Relaxed structures from a DFT study of P on In's site near the interface of pseudomorphic In0.5Ga0.5As on InP(001)

They can include metastable forms and reference structures, such as a clean host or a free molecule. Learned potentials proposed many of the starting structures, and made any amorphous part.

A periodic cell (As56Ga24In71P41), relaxed in r2SCAN:
192
Lattice="11.8138 0 0 0 11.8138 0 0 0 35.5036" pbc="T T T"
As 4.386 1.56 0.765
As 10.291 1.554 0.762
As 1.544 4.325 0.761
As 7.449 4.325 0.764
As 4.385 7.465 0.761
As 10.293 7.465 0.764
As 1.543 10.231 0.764
As 7.454 10.233 0.761
Ga 2.962 2.945 2.239
Ga 8.869 2.942 2.238
In 0.01 5.896 2.204
In 5.915 5.897 2.205
Ga 2.963 8.851 2.239
Ga 8.871 8.852 2.239
In 0.009 11.802 2.205
In 5.918 11.803 2.203
As 1.605 1.456 3.684
As 7.513 1.455 3.686
As 4.307 4.444 3.687
As 10.215 4.442 3.685
As 1.606 7.362 3.686
As 7.513 7.364 3.684
As 4.309 10.351 3.685
As 10.215 10.35 3.687
In 0.002 2.95 5.14
In 5.909 2.951 5.139
In 0.003 8.857 5.14
In 5.91 8.858 5.14
Ga 2.955 -0.001 5.164
Ga 2.955 5.906 5.167
Ga 8.862 5.907 5.165
Ga 8.862 11.813 5.167
As 4.313 1.482 6.618
As 10.221 1.482 6.62
As 1.584 4.434 6.619
As 7.49 4.436 6.616
As 4.315 7.389 6.619
As 10.221 7.389 6.619
As 1.584 10.342 6.618
As 7.491 10.341 6.619
In 5.9 0.006 8.095
In 11.808 0.005 8.098
Ga 2.947 2.961 8.08
Ga 8.854 2.963 8.076
In 5.902 5.913 8.098
In 11.808 5.912 8.096
Ga 2.948 8.868 8.077
Ga 8.855 8.868 8.081
As 7.487 1.503 9.547
As 1.585 7.405 9.549
As 1.585 1.497 9.553
As 4.299 4.434 9.554
As 10.205 4.435 9.552
As 7.492 7.404 9.554
As 4.299 10.342 9.552
As 10.204 10.344 9.557
Ga 2.941 0.014 11.012
Ga 8.84 0.024 11.008
In 5.893 2.968 11.035
In 11.799 2.967 11.03
Ga 2.94 5.924 11.01
Ga 8.848 5.922 11.012
In 5.894 8.876 11.031
In 11.803 8.873 11.03
As 4.298 1.479 12.49
As 10.198 1.487 12.485
As 1.567 4.469 12.482
As 7.477 4.469 12.49
As 4.299 7.389 12.486
As 10.209 7.386 12.487
As 1.572 10.371 12.486
As 7.471 10.385 12.483
Ga 2.927 2.976 13.92
Ga 8.839 2.982 13.935
Ga 2.937 8.882 13.928
Ga 8.842 8.895 13.91
In 5.879 0.021 14.001
In 11.783 0.018 13.974
In 5.889 5.934 13.988
In 11.793 5.924 13.991
As 1.552 1.539 15.403
As 7.492 1.528 15.428
As 4.279 4.422 15.409
As 10.183 4.436 15.436
As 1.578 7.442 15.421
As 7.482 7.473 15.402
As 4.266 10.332 15.437
As 10.196 10.321 15.419
Ga 2.88 0.03 16.846
Ga 2.931 5.931 16.843
Ga 8.833 5.987 16.842
Ga 8.849 0.014 16.856
In 5.878 2.981 16.916
In 11.775 2.969 16.932
In 5.894 8.903 16.935
In 11.794 8.882 16.936
As 4.304 1.401 18.298
As 1.508 4.559 18.328
As 7.416 4.604 18.288
As 4.339 7.32 18.33
As 10.228 1.401 18.364
As 10.241 7.347 18.386
As 1.478 10.471 18.387
As 7.429 10.483 18.367
In 5.879 0.108 19.93
In 2.927 2.98 19.876
In 8.756 3 19.862
In 5.878 5.933 19.929
In 2.945 8.894 19.902
In 11.733 0.029 20.018
In 11.787 5.92 19.952
In 8.831 8.936 19.97
P 7.301 1.601 21.338
P 1.485 1.487 21.4
P 10.323 4.381 21.376
P 4.381 4.46 21.373
P 1.454 7.428 21.389
P 7.389 7.389 21.403
P 4.47 10.337 21.38
P 10.296 10.36 21.635
In 5.87 2.994 22.812
In 2.927 5.93 22.846
In 11.757 2.877 22.862
In 8.874 5.879 22.855
In 5.981 8.911 22.869
P 8.936 11.722 22.923
In 2.981 11.801 22.854
In 0.035 8.827 22.957
P 10.276 1.216 24.285
P 4.467 1.465 24.32
P 1.468 4.372 24.321
P 7.393 4.4 24.323
P 4.486 7.386 24.323
P 7.638 10.386 24.296
P 10.365 7.315 24.365
P 1.544 10.313 24.365
In 6.002 0.011 25.756
In 2.977 2.919 25.803
In 8.845 2.856 25.754
In 0.034 5.842 25.832
In 5.938 5.883 25.808
In 3.015 8.825 25.832
In 0.046 11.734 25.849
In 8.94 8.804 25.857
P 10.348 4.334 27.245
P 4.524 10.325 27.246
P 1.505 1.444 27.288
P 7.414 1.442 27.312
P 4.452 4.407 27.278
P 1.51 7.346 27.287
P 7.411 7.348 27.295
P 10.38 10.294 27.337
In 8.892 5.84 28.743
In 3.014 11.781 28.74
In 0.023 2.913 28.767
In 5.923 2.935 28.767
In 2.983 5.875 28.773
In 0.049 8.81 28.794
In 5.945 8.836 28.768
In 8.893 11.78 28.793
P 4.451 1.457 30.242
P 1.502 4.391 30.239
P 7.414 4.391 30.244
P 10.353 7.337 30.233
P 4.453 7.37 30.24
P 1.536 10.306 30.233
P 10.361 1.457 30.257
P 7.415 10.299 30.257
In 2.974 2.925 31.741
In 0.024 5.873 31.708
In 5.933 5.884 31.701
In 2.985 8.835 31.749
In 8.891 8.819 31.74
In 0.04 11.781 31.699
In 5.931 11.79 31.709
In 8.883 2.927 31.751
P 1.492 1.431 33.204
P 7.396 1.432 33.206
P 4.455 4.433 33.195
P 10.361 4.431 33.207
P 1.491 7.338 33.199
P 7.398 7.337 33.204
P 4.458 10.341 33.207
P 10.37 10.332 33.192
In 0.018 2.93 34.661
In 5.923 2.936 34.658
In 2.973 5.887 34.708
In 8.879 5.887 34.715
In 0.021 8.838 34.658
In 5.928 8.84 34.66
In 2.973 11.795 34.715
In 8.885 11.789 34.704

A periodic cell (As56Ga24In71P41, charge +2), relaxed in r2SCAN:
192
Lattice="11.8138 0 0 0 11.8138 0 0 0 35.5036" pbc="T T T"
As 4.364 1.549 0.763
As 10.267 1.538 0.754
As 1.523 4.314 0.757
As 7.423 4.315 0.76
As 4.362 7.451 0.754
As 10.271 7.454 0.762
As 1.519 10.219 0.759
As 7.432 10.22 0.757
Ga 2.946 2.939 2.24
Ga 8.852 2.934 2.234
In 5.9 5.894 2.207
In 11.81 5.89 2.205
Ga 2.948 8.843 2.236
Ga 8.855 8.845 2.24
In 5.905 11.799 2.204
In 11.807 11.797 2.206
As 1.594 1.449 3.684
As 7.503 1.449 3.685
As 4.296 4.437 3.685
As 10.203 4.434 3.68
As 1.596 7.355 3.684
As 7.502 7.357 3.685
As 4.298 10.343 3.681
As 10.204 10.343 3.686
In 5.905 2.95 5.136
In 11.811 2.95 5.138
In -0.001 8.856 5.137
In 5.905 8.859 5.139
Ga 2.951 5.903 5.165
Ga 8.858 5.902 5.163
Ga 2.952 11.809 5.164
Ga 8.859 11.81 5.165
As 4.316 1.479 6.62
As 10.222 1.479 6.62
As 1.585 4.431 6.619
As 7.491 4.431 6.618
As 4.315 7.386 6.618
As 10.222 7.386 6.619
As 1.585 10.337 6.619
As 7.493 10.339 6.621
In 0.002 0.008 8.092
In 5.912 0.011 8.095
Ga 2.955 2.962 8.075
Ga 8.862 2.963 8.075
In 0.004 5.918 8.092
In 5.908 5.915 8.091
Ga 2.955 8.868 8.075
Ga 8.863 8.87 8.076
As 1.597 1.496 9.553
As 7.507 1.501 9.56
As 4.31 4.438 9.557
As 10.217 4.439 9.552
As 1.599 7.404 9.558
As 7.503 7.404 9.553
As 4.311 10.344 9.552
As 10.217 10.346 9.56
Ga 2.96 0.02 11.003
Ga 8.868 0.025 11.015
In 0.005 2.976 11.018
In 5.912 2.977 11.026
Ga 2.959 5.927 11.013
Ga 8.866 5.93 11.003
In 0.008 8.882 11.026
In 5.911 8.88 11.021
As 4.32 1.485 12.489
As 10.239 1.495 12.502
As 1.589 4.464 12.492
As 7.5 4.477 12.49
As 4.323 7.399 12.498
As 10.227 7.395 12.489
As 1.599 10.377 12.491
As 7.491 10.381 12.489
Ga 2.961 2.979 13.918
Ga 8.865 2.993 13.919
Ga 2.962 8.894 13.927
Ga 8.871 8.905 13.907
In 0.034 0.042 13.985
In 5.903 0.027 13.984
In 0.002 5.933 13.974
In 5.923 5.947 13.983
As 7.514 1.539 15.417
As 4.313 4.431 15.41
As 10.211 4.441 15.435
As 1.601 7.448 15.417
As 7.519 7.48 15.423
As 10.223 10.358 15.41
As 1.644 1.532 15.46
As 4.298 10.351 15.456
Ga 8.885 0.055 16.834
Ga 2.963 5.942 16.82
Ga 8.871 5.984 16.839
Ga 2.98 0.035 16.929
In 0.002 2.974 16.904
In 5.9 2.975 16.896
In 0.014 8.92 16.893
In 5.92 8.919 16.929
As 1.555 4.553 18.307
As 7.414 4.604 18.286
As 4.359 7.337 18.321
As 4.458 1.405 18.444
As 10.262 1.423 18.367
As 10.28 7.385 18.35
As 1.496 10.482 18.405
As 7.487 10.509 18.367
In 8.884 3.118 19.816
In 2.921 2.965 19.875
In 5.861 5.926 19.908
In 0.067 6.005 19.865
In 2.996 8.928 19.886
In 8.808 8.891 19.928
In 11.73 0.027 20.019
In 6.071 0.057 20.079
P 10.348 4.573 21.301
P 1.453 1.486 21.411
P 4.385 4.434 21.362
P 1.53 7.433 21.373
P 7.352 7.391 21.371
P 4.493 10.379 21.419
P 7.633 1.75 21.611
P 10.245 10.332 21.622
In 11.657 2.95 22.698
In 8.861 5.961 22.844
In 2.983 0.033 22.868
In 5.859 3.079 22.888
In 2.9 5.87 22.858
In 0.034 8.775 22.894
In 5.933 8.857 22.852
P 9.198 1.551 23.223
P 9.527 11.253 23.547
P 4.481 1.477 24.325
P 1.379 4.317 24.292
P 7.311 4.57 24.328
P 4.419 7.378 24.318
P 1.536 10.285 24.294
P 7.598 10.331 24.268
P 10.358 7.34 24.371
In 8.654 2.918 25.67
In 2.915 2.893 25.78
In 11.807 5.821 25.823
In 2.968 8.805 25.838
In 5.981 11.803 25.769
In 5.823 5.928 25.872
In 8.847 8.738 25.876
In 0.068 11.473 25.923
P 1.401 1.406 27.212
P 10.285 4.276 27.164
P 4.484 10.308 27.227
P 7.395 1.431 27.285
P 4.372 4.376 27.272
P 1.463 7.325 27.275
P 7.345 7.326 27.336
P 10.276 10.232 27.365
In 11.766 2.886 28.74
In 8.85 5.785 28.73
In 2.952 11.761 28.719
In 5.875 2.92 28.758
In 2.929 5.859 28.788
In 0.009 8.764 28.821
In 5.892 8.839 28.801
In 8.853 11.791 28.826
P 4.394 1.439 30.207
P 1.438 4.36 30.209
P 7.368 4.362 30.231
P 10.299 7.292 30.217
P 4.405 7.353 30.237
P 1.492 10.287 30.217
P 10.328 1.449 30.262
P 7.372 10.3 30.258
In 2.927 2.912 31.731
In 11.797 5.846 31.711
In 5.897 5.87 31.702
In 8.851 8.801 31.739
In 0.009 11.766 31.709
In 5.877 11.785 31.713
In 8.841 2.915 31.765
In 2.945 8.822 31.757
P 1.463 1.417 33.197
P 7.353 1.419 33.2
P 4.415 4.415 33.177
P 10.324 4.414 33.207
P 1.452 7.319 33.186
P 7.364 7.321 33.195
P 4.419 10.328 33.202
P 10.336 10.311 33.178
In 5.889 2.931 34.66
In 11.806 2.919 34.664
In 2.945 5.876 34.706
In 8.851 5.88 34.722
In 5.901 8.832 34.661
In 11.806 8.825 34.66
In 2.945 11.787 34.723
In 8.854 11.775 34.701

A periodic cell (As56Ga24In71P41, charge +1, net moment 1 μB), relaxed in r2SCAN:
192
Lattice="11.8138 0 0 0 11.8138 0 0 0 35.5036" pbc="T T T"
As 4.375 1.571 0.762
As 10.281 1.566 0.76
As 1.535 4.335 0.76
As 7.439 4.335 0.762
As 4.375 7.476 0.76
As 10.282 7.477 0.762
As 1.533 10.242 0.762
As 7.445 10.242 0.759
In 0 -0.001 2.2
In 5.909 0 2.197
Ga 2.953 2.954 2.237
Ga 8.86 2.951 2.236
In 0.001 5.906 2.199
In 5.906 5.907 2.2
Ga 2.954 8.86 2.236
Ga 8.861 8.861 2.237
As 1.599 1.461 3.684
As 7.506 1.46 3.684
As 4.302 4.452 3.685
As 10.208 4.451 3.683
As 1.6 7.367 3.683
As 7.506 7.368 3.684
As 4.303 10.359 3.683
As 10.209 10.358 3.685
In 5.903 2.956 5.135
In 11.81 2.956 5.135
In 5.904 8.864 5.135
In 11.81 8.863 5.135
Ga 2.95 0.004 5.165
Ga 8.857 0.004 5.166
Ga 2.95 5.911 5.166
Ga 8.857 5.911 5.165
As 4.312 1.486 6.618
As 10.218 1.486 6.618
As 1.581 4.434 6.617
As 7.488 4.434 6.617
As 4.312 7.393 6.618
As 10.218 7.394 6.619
As 1.581 10.341 6.618
As 7.488 10.341 6.618
In 5.9 0.008 8.094
In 11.805 0.006 8.095
Ga 2.945 2.962 8.081
Ga 8.852 2.961 8.081
In 5.899 5.914 8.094
In 11.807 5.914 8.093
Ga 2.946 8.868 8.08
Ga 8.852 8.869 8.082
As 1.584 1.493 9.553
As 7.491 1.494 9.554
As 4.299 4.436 9.555
As 10.207 4.436 9.551
As 1.586 7.399 9.553
As 7.491 7.401 9.553
As 4.3 10.342 9.552
As 10.204 10.345 9.557
Ga 2.942 0.011 11.015
Ga 8.845 0.015 11.023
In 5.895 2.965 11.033
In 11.801 2.965 11.03
Ga 2.941 5.919 11.02
Ga 8.85 5.919 11.015
In 5.894 8.872 11.03
In 11.803 8.871 11.029
As 4.301 1.477 12.488
As 10.209 1.485 12.493
As 1.569 4.46 12.49
As 7.48 4.462 12.488
As 4.302 7.389 12.492
As 10.211 7.384 12.486
As 1.573 10.366 12.486
As 7.473 10.368 12.493
Ga 2.933 2.966 13.932
Ga 8.841 2.977 13.94
Ga 2.935 8.879 13.937
Ga 8.844 8.877 13.928
In 5.882 0.016 13.999
In 11.799 0.017 13.987
In 5.896 5.927 13.991
In 11.796 5.923 13.993
As 1.575 1.527 15.427
As 7.493 1.523 15.422
As 4.285 4.419 15.411
As 10.185 4.436 15.436
As 1.579 7.436 15.426
As 7.49 7.443 15.425
As 4.267 10.332 15.437
As 10.2 10.319 15.416
Ga 2.91 0.023 16.888
Ga 8.851 0.009 16.859
In 5.886 2.974 16.921
In 11.781 2.969 16.93
Ga 2.936 5.924 16.852
Ga 8.837 5.95 16.885
In 5.891 8.893 16.929
In 11.793 8.88 16.937
As 4.348 1.397 18.338
As 10.212 1.424 18.347
As 1.51 4.555 18.329
As 7.424 4.55 18.335
As 4.343 7.314 18.329
As 7.398 10.499 18.347
As 10.241 7.352 18.391
As 1.473 10.466 18.391
In 2.938 2.983 19.885
In 5.877 5.922 19.937
In 2.945 8.888 19.906
In 8.777 8.935 19.941
In 5.952 0.141 20.013
In 11.738 0.081 19.993
In 8.72 2.913 19.96
In 11.788 5.918 19.957
P 1.49 1.498 21.397
P 4.424 4.419 21.385
P 10.305 4.393 21.361
P 1.476 7.404 21.387
P 7.38 7.386 21.398
P 4.455 10.355 21.36
P 7.501 1.386 21.533
P 10.258 10.4 21.56
In 5.953 2.91 22.784
In 11.766 2.915 22.832
In 5.945 8.908 22.833
In 2.955 5.904 22.859
In 8.877 5.888 22.87
In 0.023 8.839 22.916
In 2.973 11.799 22.869
P 9.631 11.039 23.633
P 10.246 1.302 24.262
P 4.444 1.497 24.307
P 1.453 4.391 24.324
P 7.361 4.422 24.308
P 4.471 7.406 24.323
P 7.558 10.425 24.266
P 10.342 7.355 24.354
P 1.505 10.336 24.354
In 5.953 0.065 25.771
In 2.964 2.945 25.806
In 8.794 2.909 25.77
In 0.009 5.878 25.821
In 5.915 5.898 25.808
In 2.983 8.852 25.82
In 0.026 11.797 25.849
In 8.879 8.832 25.852
P 10.338 4.358 27.239
P 4.505 10.338 27.239
P 1.504 1.472 27.297
P 7.395 1.464 27.319
P 4.434 4.428 27.28
P 1.491 7.369 27.279
P 7.387 7.354 27.299
P 10.356 10.322 27.316
In 8.879 5.86 28.747
In 3 11.795 28.745
In 0.01 2.935 28.769
In 5.903 2.957 28.773
In 2.961 5.899 28.772
In 0.022 8.839 28.779
In 5.925 8.851 28.769
In 8.883 11.792 28.794
P 4.435 1.475 30.243
P 1.486 4.414 30.239
P 7.399 4.411 30.243
P 4.433 7.388 30.239
P 10.339 7.36 30.227
P 1.515 10.321 30.227
P 10.344 1.478 30.253
P 7.396 10.317 30.253
In 2.956 2.943 31.74
In 0.007 5.895 31.705
In 5.917 5.904 31.699
In 8.873 8.837 31.736
In 2.965 8.854 31.746
In 0.023 11.801 31.695
In 5.915 11.807 31.709
In 8.867 2.945 31.75
P 1.477 1.446 33.202
P 7.383 1.447 33.205
P 4.441 4.449 33.193
P 10.348 4.448 33.205
P 1.476 7.355 33.198
P 7.384 7.353 33.202
P 10.356 10.348 33.187
P 4.442 10.357 33.205
In 0.004 2.946 34.657
In 5.909 2.951 34.654
In 2.959 5.902 34.705
In 8.864 5.902 34.712
In 0.005 8.854 34.654
In 5.913 8.856 34.656
In 2.959 11.81 34.712
In 8.872 11.803 34.701

A periodic cell (As56Ga24In71P41), relaxed in r2SCAN:
192
Lattice="11.8138 0 0 0 11.8138 0 0 0 35.5036" pbc="T T T"
As 4.383 1.586 0.76
As 10.29 1.585 0.76
As 1.542 4.352 0.757
As 7.447 4.351 0.762
As 4.381 7.491 0.76
As 10.29 7.492 0.76
As 1.54 10.258 0.762
As 7.451 10.262 0.756
In 0.002 0.01 2.2
In 5.911 0.009 2.198
Ga 2.957 2.964 2.234
Ga 8.864 2.963 2.236
In 0.003 5.916 2.199
In 5.909 5.916 2.2
Ga 2.957 8.87 2.236
Ga 8.864 8.872 2.233
As 1.604 1.468 3.684
As 7.511 1.467 3.684
As 4.306 4.456 3.686
As 10.214 4.456 3.685
As 1.604 7.374 3.685
As 7.511 7.375 3.683
As 4.307 10.363 3.684
As 10.213 10.363 3.685
In 5.904 2.956 5.137
In 11.811 2.956 5.138
In 5.904 8.863 5.136
In 11.81 8.863 5.137
Ga 2.95 0.004 5.164
Ga 8.857 0.004 5.164
Ga 2.95 5.911 5.164
Ga 8.857 5.911 5.164
As 4.314 1.48 6.62
As 10.221 1.48 6.62
As 1.584 4.432 6.619
As 7.491 4.431 6.62
As 4.314 7.387 6.62
As 10.221 7.387 6.62
As 1.583 10.339 6.62
As 7.491 10.338 6.619
Ga 2.945 2.952 8.079
Ga 8.852 2.95 8.08
In 5.897 5.903 8.097
In 11.805 5.904 8.096
Ga 2.944 8.858 8.079
Ga 8.851 8.858 8.078
In 5.897 11.81 8.095
In 11.802 11.81 8.098
As 1.585 1.482 9.554
As 7.492 1.478 9.556
As 4.3 4.418 9.557
As 10.208 4.418 9.555
As 1.585 7.387 9.556
As 7.492 7.388 9.554
As 4.3 10.326 9.555
As 10.204 10.325 9.557
In 5.892 2.942 11.032
In 11.8 2.946 11.033
Ga 2.938 5.899 11.016
Ga 8.846 5.898 11.011
In 5.891 8.851 11.031
In 11.797 8.851 11.033
Ga 2.938 11.807 11.011
Ga 8.84 11.801 11.018
As 4.3 1.45 12.491
As 10.208 1.45 12.487
As 1.573 4.438 12.496
As 7.481 4.436 12.487
As 4.302 7.36 12.492
As 10.208 7.355 12.491
As 1.571 10.345 12.488
As 7.473 10.338 12.502
Ga 2.936 2.939 13.931
Ga 8.841 2.938 13.923
Ga 2.93 8.849 13.927
Ga 8.837 8.834 13.934
In 5.887 5.891 13.986
In 11.792 5.895 13.996
In 5.872 11.794 13.999
In 11.791 11.801 13.987
As 1.576 1.497 15.426
As 7.484 1.495 15.416
As 4.288 4.385 15.426
As 10.192 4.377 15.426
As 1.582 7.406 15.427
As 7.489 7.38 15.438
As 4.261 10.29 15.44
As 10.191 10.285 15.417
Ga 8.827 11.787 16.836
In 5.884 2.932 16.927
In 11.804 2.95 16.935
Ga 2.934 5.894 16.855
Ga 8.833 5.855 16.876
In 5.876 8.834 16.919
In 11.785 8.843 16.929
Ga 2.894 11.793 16.877
As 4.32 1.37 18.338
As 10.248 1.355 18.323
As 10.257 7.246 18.339
As 7.419 10.419 18.321
As 1.531 4.527 18.36
As 7.438 4.456 18.392
As 4.34 7.263 18.354
As 1.463 10.43 18.392
In 2.93 2.94 19.924
In 2.915 8.846 19.901
In 8.825 8.824 19.873
In 5.861 11.788 19.924
In 11.749 0.047 20.011
In 8.903 2.893 19.961
In 5.888 5.873 19.952
In 11.792 5.89 19.973
P 1.435 1.522 21.439
P 4.461 4.356 21.421
P 10.359 4.377 21.439
P 1.415 7.435 21.419
P 7.354 7.379 21.39
P 4.401 10.297 21.391
P 7.431 1.322 21.483
P 10.165 10.371 21.478
P 8.098 11.057 22.094
In 2.941 5.899 22.849
In 8.844 5.889 22.841
In 2.929 11.804 22.841
In 5.879 8.839 22.886
In 5.956 2.928 22.966
In 11.74 2.886 23.025
In 11.786 8.914 22.963
P 10.175 1.32 24.214
P 7.479 10.438 24.166
P 4.4 1.473 24.34
P 1.48 4.441 24.346
P 4.411 7.368 24.349
P 10.331 7.358 24.338
P 7.43 4.431 24.383
P 1.469 10.391 24.384
In 5.974 0.087 25.774
In 11.76 0.138 25.769
In 8.992 2.907 25.769
In 2.96 2.987 25.835
In 0.028 5.92 25.835
In 5.929 5.921 25.818
In 2.962 8.889 25.818
In 8.943 8.932 25.775
P 7.411 7.459 27.232
P 4.502 10.371 27.232
P 1.492 1.501 27.296
P 7.431 1.522 27.283
P 4.455 4.455 27.299
P 10.358 4.453 27.296
P 1.495 7.413 27.299
P 10.379 10.392 27.284
In 2.998 0.024 28.733
In 8.878 5.958 28.734
In 8.871 0.017 28.766
In 0.024 2.983 28.773
In 5.936 2.975 28.764
In 2.971 5.931 28.774
In 0.016 8.896 28.765
In 5.933 8.892 28.752
P 4.449 1.505 30.236
P 10.348 1.507 30.238
P 7.414 4.466 30.224
P 4.45 7.423 30.232
P 10.346 7.422 30.237
P 1.52 10.36 30.224
P 7.404 10.35 30.247
P 1.503 4.449 30.252
In 0.024 0.022 31.688
In 5.921 0.021 31.702
In 2.973 2.97 31.739
In 8.877 2.984 31.728
In 0.01 5.933 31.698
In 5.925 5.931 31.694
In 2.972 8.885 31.735
In 8.876 8.881 31.743
P 1.486 1.472 33.198
P 7.394 1.481 33.192
P 4.454 4.475 33.195
P 10.356 4.476 33.199
P 1.486 7.384 33.194
P 7.391 7.38 33.201
P 4.45 10.381 33.201
P 10.365 10.383 33.193
In 2.962 0.015 34.708
In 8.873 0.02 34.698
In 0.009 2.969 34.651
In 5.918 2.97 34.653
In 2.963 5.923 34.701
In 8.869 5.922 34.708
In 0.011 8.877 34.653
In 5.916 8.876 34.656

A periodic cell (As56Ga24In71P41, charge -1, net moment 1 μB), relaxed in r2SCAN:
192
Lattice="11.8138 0 0 0 11.8138 0 0 0 35.5036" pbc="T T T"
As 4.369 1.571 0.764
As 10.274 1.571 0.765
As 1.527 4.337 0.764
As 7.434 4.337 0.764
As 4.369 7.478 0.764
As 10.277 7.477 0.764
As 1.528 10.243 0.764
As 7.434 10.246 0.765
In 5.902 0.002 2.204
In 11.809 0 2.201
Ga 2.949 2.954 2.237
Ga 8.855 2.955 2.239
In 5.903 5.908 2.202
In 11.809 5.907 2.204
Ga 2.949 8.861 2.238
Ga 8.857 8.861 2.237
As 1.599 1.459 3.684
As 7.506 1.459 3.687
As 4.302 4.447 3.685
As 10.209 4.447 3.686
As 1.6 7.366 3.686
As 7.507 7.366 3.685
As 4.302 10.354 3.686
As 10.209 10.354 3.686
In 5.905 2.954 5.14
In 11.812 2.953 5.139
In 5.906 8.86 5.139
In 11.812 8.86 5.139
Ga 2.951 0 5.165
Ga 8.859 0 5.165
Ga 2.952 5.906 5.165
Ga 8.859 5.907 5.165
As 4.318 1.475 6.617
As 10.226 1.475 6.617
As 1.588 4.428 6.617
As 7.495 4.429 6.617
As 4.319 7.382 6.617
As 10.225 7.382 6.617
As 1.588 10.336 6.617
As 7.496 10.335 6.617
In 5.908 -0.001 8.097
Ga 2.954 2.952 8.078
Ga 8.861 2.953 8.077
In 0.001 5.906 8.097
In 5.908 5.906 8.098
Ga 2.955 8.859 8.077
Ga 8.862 8.859 8.079
In 0.001 11.812 8.098
As 7.506 1.484 9.548
As 4.313 4.418 9.549
As 10.22 4.418 9.549
As 1.6 7.39 9.548
As 7.507 7.391 9.55
As 4.314 10.325 9.549
As 1.599 1.483 9.55
As 10.221 10.325 9.551
In 0.002 2.949 11.034
In 5.911 2.951 11.033
Ga 2.957 5.904 11.01
Ga 8.864 5.904 11.011
In 0.005 8.857 11.034
In 5.912 8.858 11.034
Ga 2.957 11.81 11.011
Ga 8.864 11.812 11.009
As 4.324 1.454 12.481
As 10.229 1.453 12.483
As 1.593 4.444 12.48
As 7.501 4.444 12.482
As 4.325 7.361 12.481
As 10.232 7.36 12.482
As 1.596 10.35 12.484
As 7.502 10.354 12.481
Ga 2.959 2.949 13.921
Ga 8.865 2.949 13.924
Ga 2.964 8.855 13.925
Ga 8.871 8.861 13.921
In 0.005 5.899 13.993
In 5.914 5.904 13.991
In 0.005 11.806 13.993
In 5.912 11.809 13.993
As 1.612 1.505 15.411
As 7.513 1.509 15.416
As 4.311 4.389 15.412
As 10.218 4.386 15.416
As 1.61 7.412 15.411
As 7.518 7.419 15.407
As 4.315 10.295 15.419
As 10.221 10.295 15.419
Ga 2.961 5.901 16.848
Ga 8.868 5.909 16.844
In 0.004 2.934 16.928
In 5.91 2.949 16.932
In 0.016 8.85 16.935
In 5.93 8.862 16.932
Ga 2.96 11.807 16.854
Ga 8.866 11.812 16.854
As 10.304 1.338 18.339
As 4.378 1.362 18.344
As 1.552 4.517 18.329
As 7.457 4.534 18.329
As 4.38 7.276 18.329
As 10.276 7.276 18.335
As 1.547 10.44 18.343
As 7.49 10.412 18.344
In 5.964 0 19.945
In 2.953 2.938 19.902
In 8.866 2.921 19.866
In 0.011 5.898 19.939
In 2.969 8.857 19.89
In 5.917 5.906 19.954
In 8.983 8.919 19.958
In 11.745 11.692 20.011
P 1.449 1.463 21.364
P 7.405 1.507 21.406
P 4.421 4.418 21.394
P 10.328 4.401 21.377
P 1.47 7.412 21.383
P 7.409 7.422 21.366
P 4.452 10.331 21.386
P 10.192 10.452 21.545
In 2.938 5.917 22.846
In 11.748 8.919 22.776
In 2.946 0.006 22.851
In 5.914 2.95 22.872
In 11.75 2.88 22.851
In 8.853 5.912 22.851
In 5.98 8.914 22.862
P 8.217 0.629 23.539
P 4.423 1.471 24.341
P 1.438 4.4 24.317
P 7.382 4.444 24.344
P 4.452 7.414 24.32
P 10.363 7.377 24.312
P 1.472 10.313 24.309
P 10.215 1.391 24.353
P 7.473 10.43 24.369
In 5.903 0.008 25.83
In 2.933 2.946 25.798
In 8.842 2.961 25.835
In 5.902 5.922 25.804
In 11.808 5.899 25.801
In 8.907 8.845 25.797
In 2.951 8.864 25.799
In 11.8 11.759 25.784
P 1.434 1.472 27.268
P 7.365 1.488 27.322
P 4.417 4.434 27.278
P 10.327 4.454 27.308
P 1.473 7.38 27.281
P 7.377 7.406 27.282
P 4.403 10.345 27.304
P 10.334 10.331 27.313
In 2.919 0.009 28.76
In 8.847 0.007 28.773
In 5.885 2.967 28.773
In 11.798 2.96 28.758
In 2.946 5.908 28.76
In 8.845 5.928 28.769
In 0.003 8.852 28.769
In 5.891 8.872 28.759
P 4.4 1.489 30.246
P 1.474 4.422 30.244
P 7.377 4.434 30.25
P 4.418 7.393 30.245
P 10.325 1.489 30.251
P 10.323 7.398 30.256
P 1.47 10.331 30.255
P 7.377 10.33 30.251
In 5.891 0.006 31.695
In 11.802 0.003 31.706
In 2.941 2.958 31.745
In 8.848 2.959 31.738
In 5.896 5.914 31.705
In 11.805 5.906 31.699
In 2.948 8.862 31.741
In 8.851 8.867 31.747
P 1.461 1.455 33.208
P 7.365 1.457 33.201
P 4.427 4.457 33.207
P 10.335 4.455 33.205
P 1.463 7.361 33.203
P 7.37 7.364 33.208
P 4.429 10.363 33.205
P 10.333 10.365 33.212
In 2.946 0.002 34.709
In 8.848 0.006 34.709
In 5.899 2.957 34.656
In 11.804 2.955 34.658
In 2.945 5.91 34.71
In 8.854 5.909 34.709
In 5.9 8.865 34.658
In 11.807 8.861 34.656
